Simulation summary

[r2SCAN+rVV10] WRh3 in Pm-3m: electronic density of states near the Fermi level (within about 0.2 eV) = 0.676 states/eV per atom, average Fermi velocity = 4.157 10⁵ m/s, ΔE relative to P63/mmc = 56.10 meV per atom
[HSE] zircon-type LuVO4 in I41/amd: enthalpy of formation = -3.15 eV per atom
[r²SCAN] Ba2NiAl in R3m: computed VBM–CBM gap = 0.00 eV
[r²SCAN] ZnGa2SeTe3 in P1, P1 ordering, 50% unlike pairs: computed VBM–CBM gap = 1.38 eV